Calculated properties

The reaction Si-C + H2S → Si-SH + H-C of one molecule with one Si-C bond in amorphous silicon oxycarbide with 9% C and no H (modelled as Si42C10O64) (at one 1.94 Å bond picked for a low transition state, with the attacked Si bonded to 3 O and 1 C, and the leaving C to 4 Si at angles of 106°, 110° and 114° to the bond, with the molecule beside it, before it reacts) was studied in r²SCAN+rVV10 (remark: the glass is a bond-switching model), where its distance from the attacked Si to the leaving C equals 1.94 Å, its distance from the attacked Si to the molecule's S equals 3.84 Å, its distance from the molecule's S to the transferred H equals 1.34 Å and its distance from the leaving C to the transferred H equals 4.60 Å.

the reaction IrF$_{6}$* → IrF$_{5}$* + F* on Si-terminated IrSi(011) (axes b < a < c) precovered with 7.6 Si per nm² (1.57 nm² cell) was studied in rev-vdW-DF2 (remark: this method missed its lab check on clean surfaces' barriers; the surface itself rearranges; the clean surface's value is doubtful; further bonds break past the saddle; it binds differently on the clean surface), where its energy of the transition state less that on the clean surface, both relative to the gas equals -1.59 eV.

A Be$_{La}$ center in hexagonal La$_{2}$O$_{3}$ in No. 164 was studied in G0W0 from r²SCAN + r²SCAN relaxation energies (remark: r2SCAN misplaces the host's 4f levels; the host's gap may be too narrow; the carriers probably lie mostly on the host's atoms; a doubtful quasiparticle; not converged with the cell's size; not checked against measurements), where its transition level above valence band (+2/+1) equals 0.39 eV.

Within r²SCAN+rVV10, the band of the Si-O stretch of OH bonded to Si (mixed with the bend of OH bonded to Si; motion of the slab's own bonds; the higher in wavenumber of 2 such; one mode per cell) at the reacting site after the step O-H* + SiH3(NiPr2) → O-SiH3* + HNiPr2 on amorphous SiO2 with 4.1 OH per nm² (1.5 nm² cell) (remark: one small patch, and a learned potential made the glass; the product may have lower forms) is found to have a share of the named motion in the band of 55 %.

Within LAK on r²SCAN geometries, an O atom (bonded to 1 In and 2 Ga; 3.44 Å from the defect) at an O vacancy (charge 0; the missing O was bonded to 1 In and 2 Ga; nearest metals Ga at 1.2 Å, In at 2.2 Å, Ga at 2.6 Å, Ga at 2.8 Å and Ga at 3.5 Å) in amorphous In-Ga mixed oxide with a molar In-to-Ga ratio of 1:2 (remark: such values missed their lab check; a learned potential made the glass) is found to have a quadrupole coupling C_Q of ¹⁷O of 4.77 MHz.

Within DFT (r2SCAN), Cl-doped Zn$_{2}$SnO$_{4}$ (P$_{4122}$) with 1.56% of the O sites substituted (7.7×10²⁰ cm⁻³) (periodic array of neutral dopants, site beside 3 Zn and 1 Sn, at the undoped r2SCAN lattice) (remark: the same calculation in HSE06 missed its lab check) is found to have a change from spin-orbit coupling in the optical effective mass (undoped host with as many electrons in rigid bands) of 0.0 %.

A Sr$_{In}$ center in cubic In$_{2}$O$_{3}$ (on the 8a site with 6 O neighbours at a mean 2.18 Å) was studied in hybrid DFT (HSE06) (remark: a charge may not be stable; a further charge may be stable; not checked against measurements), where its highest stable charge equals 1 e.

Within optB86b-vdW on r²SCAN geometries, Os impurity in CuAl$_{2}$ in No. 140 (rich limits set by the pure elements or spontaneous vacancies, ignoring other compounds) (remark: the same calculation in r2SCAN missed its lab check) is found to have an equilibrium activation energy of diffusion by Al vacancies, from its most stable site (Cu-rich) of 2.92 eV and an equilibrium activation energy of diffusion by Al vacancies, from its most stable site (Al-rich) of 3.88 eV.